Calculated properties

PBEsol gives TiSc4C4 (I4/m) a lowest optical phonon frequency at Γ (imaginary shown as negative) of 240.1 1/cm, a phonon-limited basal-plane resistivity at 300 K of 55.10 μΩ-cm, a c-axis electron-phonon resistivity at 300 K of 56.70 μΩ-cm, a dimensionless electron–phonon coupling λ_el-ph of 0.525 and a mean free path of electrons at 300 K of 2.920 nm.
SevenNet-0+D3(BJ) (machine-learned potential) gives GaIn3Se3S (Cm) (under uniaxial strain of +1.5% in the [001] direction) a lowest optical phonon frequency at Γ (imaginary shown as negative) of 30.63 1/cm.
r2SCAN gives Mg2GeSiAs4 (I-4) (on the lattice of Mg2SnSiAs4) a lowest optical phonon frequency at Γ (imaginary shown as negative) of 86.90 1/cm, a mean clamped-ion dielectric constant of 9.813 and an orientationally averaged refractive index in the long-wavelength limit of 3.133.
PET-MAD-S 1.6 (machine-learned potential) predicts that SrMgZn2Ge2 (P-3m1) has a lowest optical phonon frequency at Γ (imaginary shown as negative) of 68.90 1/cm.
HSE06 predicts that NiSiO3 (R-3) has a lowest optical phonon frequency at Γ (imaginary shown as negative) of 202.6 1/cm.
HSE06 predicts that ZnW2Se4 (Fd-3m) has a lowest optical phonon frequency at Γ (imaginary shown as negative) of -350.6 1/cm.
PET-OMat-S (machine-learned potential) gives ScAlGa (Cmcm) a lowest optical phonon frequency at Γ (imaginary shown as negative) of 83.80 1/cm.
MACE-MPA-0 (machine-learned potential) gives AgTiB (Cmcm) ((100) in-plane biaxial strain of +1.2%) a lowest optical phonon frequency at Γ (imaginary shown as negative) of 105.0 1/cm.
r2SCAN gives AuCuBa2 (P63/mmc) (under uniaxial strain of +1.5% in the [1-100] direction) a lowest optical phonon frequency at Γ (imaginary shown as negative) of 10.23 1/cm.
SevenNet-l3i5 (machine-learned potential) predicts that CsCl-type InPd (+1.6% axial strain along [110] at fixed cross-section) has a lowest optical phonon frequency at Γ (imaginary shown as negative) of 109.7 1/cm.
r2SCAN predicts that ScYO4 (Cm) (under an applied pressure of 9 GPa) has a lowest optical phonon frequency at Γ (imaginary shown as negative) of 172.2 1/cm.
GFN1-xTB (tight binding) gives CSi9 (I-4) a lowest optical phonon frequency at Γ (imaginary shown as negative) of 161.1 1/cm.
HSE06 predicts that Ni2W (Immm) ((001) in-plane biaxial strain of -1%) has a lowest optical phonon frequency at Γ (imaginary shown as negative) of 148.7 1/cm.
r2SCAN predicts that NbScO4 (C2/m) has a lowest optical phonon frequency at Γ (imaginary shown as negative) of 83.61 1/cm, a mean phonon thermal conductivity κ_ph at a temperature of 300 K of 9.320 W/(m·K) and a direction-averaged lattice contribution to the thermal conductivity at 300 K with every element isotopically pure of 9.324 W/(m·K).
PBEsol predicts that ZnCaSr2 (P4mm) has a lowest optical phonon frequency at Γ (imaginary shown as negative) of 55.99 1/cm, a phonon-limited basal-plane resistivity at 300 K of 28.74 μΩ-cm, a c-axis electron-phonon resistivity at 300 K of 23.07 μΩ-cm and a dimensionless electron–phonon coupling λ_el-ph of 0.222.
HSE06 gives VTiSi2C4 (P3m1) (on the lattice of WTiSi2C4) a lowest optical phonon frequency at Γ (imaginary shown as negative) of 103.2 1/cm.
PET-MAD-S 1.6 (machine-learned potential) gives Zn2Mg3STe4 (Cm) a lowest optical phonon frequency at Γ (imaginary shown as negative) of 44.06 1/cm.
PET-OMat-S (machine-learned potential) gives CrCo2Al (Fm-3m) (+2% biaxial strain in the (001) plane, other dimensions held) a lowest optical phonon frequency at Γ (imaginary shown as negative) of 208.4 1/cm.
MACE-MPA-0 (machine-learned potential) predicts that Bi2YLa (R-3m) has a lowest optical phonon frequency at Γ (imaginary shown as negative) of 79.36 1/cm.
HSE06 predicts that BeCdZnMgSe4 (I-4) has a lowest optical phonon frequency at Γ (imaginary shown as negative) of 67.51 1/cm.
MEAM (force field) predicts that L12 NiPt3 has a lowest optical phonon frequency at Γ (imaginary shown as negative) of 125.8 1/cm.
HSE06 predicts that Al2TaHf (Cmmm) (lattice parameters set to TiTaAl2 values) has a lowest optical phonon frequency at Γ (imaginary shown as negative) of 82.07 1/cm.
PBEsol predicts that Al4Ir5RuMo2 (I4/mmm) (under uniaxial strain of +0.8% in the [100] direction) has a lowest optical phonon frequency at Γ (imaginary shown as negative) of 101.2 1/cm.
PBEsol predicts that Zn2Cd3Se2Te3 (Imm2) ((010) in-plane biaxial strain of +2%, no out-of-plane cell relaxation) has a lowest optical phonon frequency at Γ (imaginary shown as negative) of 31.18 1/cm.
PET-OMat-S (machine-learned potential) predicts that Pb6SSe5 (C2/m) has a lowest optical phonon frequency at Γ (imaginary shown as negative) of 11.98 1/cm.
SevenNet-l3i5 (machine-learned potential) predicts that Cu2GdMg (Fm-3m) has a lowest optical phonon frequency at Γ (imaginary shown as negative) of 80.44 1/cm.
SevenNet-l3i5 (machine-learned potential) gives Mo2TaHfC4 (Cmmm) a lowest optical phonon frequency at Γ (imaginary shown as negative) of -118.1 1/cm.
HISS gives Rh5Mg (R32) (under an applied pressure of 12 GPa) a lowest optical phonon frequency at Γ (imaginary shown as negative) of -35.11 1/cm.
MEAM (force field) gives CoFe2 (I4/mmm) (under an applied pressure of 8 GPa) a lowest optical phonon frequency at Γ (imaginary shown as negative) of 272.5 1/cm.
PBEsol predicts that Li4OBr2 (I4/mmm) (under uniaxial strain of +2.25% in the [110] direction) has a lowest optical phonon frequency at Γ (imaginary shown as negative) of 82.21 1/cm.
PBEsol predicts that FeBaSO6 (P312) has a lowest optical phonon frequency at Γ (imaginary shown as negative) of 97.24 1/cm.
HSE06 gives Ag3AuLa2 (Pmm2) (under an applied pressure of 3 GPa) a lowest optical phonon frequency at Γ (imaginary shown as negative) of 54.64 1/cm.